PBEsol predicts that rhombohedral Na₂MgCoF₆ in R3 has a B_0 of 76 GPa.

PET-OMat-S (machine-learned potential) gives orthorhombic Ba₂CdSb₂ in Ibam a B_0 of 30 GPa.

PBEsol gives hexagonal W₂Fe₃Si in P6₃/mmc a B_0 of 283 GPa.

MACE-MPA-0 (machine-learned potential) gives monoclinic Co₃Ni₂O₈ in C2/m a B_0 of 153 GPa.

SevenNet-l3i5 (machine-learned potential) predicts that Th2NAsO in P2/m has a B_0 of 125 GPa.

PBEsol predicts that tetragonal Ta₂NbGa₂ in P4/mbm has a B_0 of 194 GPa.

PET-MAD-S 1.6 (machine-learned potential) predicts that monoclinic Ba₂CP₂Br₂ in C2/m has a B_0 of 26 GPa.

PET-OMat-S (machine-learned potential) predicts that tetragonal AuCu₃Al₂ in I4₁/amd has a B_0 of 125 GPa.